DFT results

| Crystal | System | Functional | Remark | Core-level Co 2p3/2 binding-energy shift (relative to the substrate's own line) [eV] |
|---|---|---|---|---|
| adsorbate-free (111) surface of CoSi$_2$ with Si/Co/Si as its top three atomic layers | surface Co atom (bonded to 7 Si, and to Cl of the adsorbate; 0.5 Å below the adsorbate-free surface's top heavy atom) beside reacted GeCl4 (split into Cl3Ge (on Co and Si) and Cl (on Co and Si)), coverage 0.91 × 10¹⁴ cm⁻² | PBEsol ΔSCF on r²SCAN+rVV10 geometries | its lab check passed, but had no case like this; other products may be lower | -0.22 |
| bare (0001)-oriented cobalt surface | surface Co atom (bonded to 9 Co, and to Cl of the adsorbate; 0.1 Å above the adsorbate-free surface's top heavy atom; one of 4 alike) beside intact adsorbed HfCl4, coverage 1.19 × 10¹⁴ cm⁻² | RPBE ΔSCF on r²SCAN+rVV10 geometries | its lab check passed, but had no case like this; about the mean of a spin-split line | -0.21 |